Compound, Symmetry, Method, Result
MoV3O6, "R3, No. 146", r2SCAN+U, effective hole mass parallel to the ab plane 3.0 mₑ; hole effective mass along the c axis 4.1 mₑ
AgMg12Sc3, "P4/mmm, No. 123", r²SCAN, average Bader volume per Sc atom 18.9 Å^3; average Bader volume per Mg atom 20.6 Å^3; average Bader volume per Ag atom 50.3 Å^3
CaTiMo(PO4)3, R3c, r2SCAN+U, E_above_hull 13 meV/atom; mass density 3.25 g/cm³
quadruple perovskite Fe4CdCu3O12, -, r2SCAN+U, total magnetic moment per atom 0.45 μB per atom
CrPbSeO6, "C2, No. 5", r²SCAN, E_above_hull 111 meV/atom; crystal binding energy relative to isolated atoms 4.19 eV per atom; mass density 6.25 g/cm³; spin-orbit-corrected formation energy per atom -1.271 eV per atom
Y2TiIr4P3, P-4m2, r²SCAN, imaginary part of the dielectric constant due to interband transitions at 3 eV 17; imaginary part of the dielectric constant due to interband transitions at 5 eV 10
NiCrSrP2, "I-4m2, No. 119", r²SCAN, total magnetic moment per atom 0.40 μB per atom
PtSiS, "P213, No. 198", r²SCAN, incompressibility 159 GPa